Simulation summary

Nb1 Ta1 W1 in Fmm2, orthorhombic | GGA-PBEsol | shear modulus 63 GPa | Young's modulus 174 GPa; vs experiment: Nb1 Ta1 W1 (bcc, Im-3m): Young's modulus 316.7 GPa (film, nanoindentation)